Simulation summary

With r2SCAN meta-GGA, we obtain for a Zr atom occupying a Nb lattice site in Nb$_{3}$Mo$_{5}$ [#229] (1 in 12) a unit-cell parameter a of 6.413 Å, an average distance from the dopant site to its 8 nearest neighbors of 2.808 Å and a relative change in volume per atom of 0.560 %.